Calculated properties

formula & symmetry & system & method & calculated energy band gap [eV] \\
\hline
monoclinic C$_4$H$_{10}$Cl$_2$N$_6$O$_4$Zn & P2$_1$/c, #14 & 2 GPa & BEEF-vdW & 4.59 \\